{"compound": "reaction TaCp(NH)(CO)* → TaCp(CO)* + NH* on N-terminated ε-TaN(10-11)", "method": "rev-vdW-DF2", "remark": "the saddle has no imaginary mode on a rigid slab; the barrier may be too low, as DFT didn't follow the whole path", "Ta-N separation at the saddle point for the dissociating bond [Å]": 2.64, "transition-state net Bader charge of the adsorbate [e]": -1.11, "ZPE correction to the forward barrier [eV]": -0.03}